Calculated properties

HSE06 run on 3C-elemental silver finished: density of electronic states g(E) within roughly 0.2 eV on either side of the Fermi level = 0.232 states/eV per atom, average electron speed at the Fermi level = 16.27 10⁵ m/s
PBEsol run on β-dichromium nitride, substitutional B impurity at the N site (B_N) (site 1 of 2), x_B = 16.7% finished: density of electronic states g(E) within roughly 0.4 eV on either side of the Fermi level = 1.082 states/eV per atom
MACE-MPA-0 (machine-learned potential) run on orthorhombic La12AlLu2YO4 (space group Pmm2) finished: B_0 = 56 GPa
DD-RSH-CAM run on monoclinic Ti3SiO8 (space group P2/m) finished: calculated max. energy gap near E_F = 4.102 eV, calculated energy gap between occupied and unoccupied states = 4.102 eV
r²SCAN+rVV10 run on rhombohedral Zn6MgSe5Te2 (space group R3m), substitutional Sb impurity at the Zn site (Sb_Zn) (site 2 of 6), sublattice concentration 1/18 (remark: doubtful: it includes the strain energy of another functional's geometry) finished: substitutional energy = 2.63 eV
N12-SX run on rhombohedral Bi2CdK4(11-20) surface (space group R-3m), thickness t = 6.1 Å finished: calculated bandgap energy = 1.02 eV
PBEsol run on tetragonal VTa8(100) surface (space group I4/mmm), thickness t = 9.7 Å finished: calculated bandgap energy = 0.00 eV
PBEsol run on monoclinic Ca8Sr4Ba(110) surface (space group C2/m), thickness t = 15.5 Å finished: density of electronic states g(E) within roughly 0.2 eV on either side of the Fermi level = 1.381 states/eV per atom